Calculations on MnMgP(100) (P4/nmm) (9.3 Å film) with PBEsol+DMFT yield a largest paramagnetic-state d-shell local moment at long times of 3.298 μB and a largest instantaneous d-shell magnetic moment of 3.479 μB. With PBEsol+DMFT, we obtain for the neutral V_Ge defect (site 1 of 4) in FeLa2Ge4 (Amm2) (35-atom cell) a largest paramagnetic-state d-shell local moment at long times of 1.225 μB and a largest instantaneous d-shell magnetic moment of 2.034 μB.